First-principles data

LiMgP (P4/nmm, tetragonal)
functional: DFT-PBEsol
hole effective mass (harmonic mean over directions): 0.555 m₀

GeSe2Sn, atomically thin sheet
functional: DFT (LDA)
hole effective mass (harmonic mean over directions): 0.178 m₀